DFT results

The (110) facet of CaBi (space group P4/mmm, no. 123) (13.1 Å thin film) was studied in DFT-HSE06, where its calculated band gap equals 0.0 eV.
Within r²SCAN+rVV10, a neutral Hf antisite on the Ni site in HfNi₄Si₂ (space group P4₂/mnm, no. 136) (relative to the pure elements, supercell of 28 atoms) (remark: doubtful: it includes the strain energy of another functional's geometry) is found to have a defect formation energy of 0.9 eV.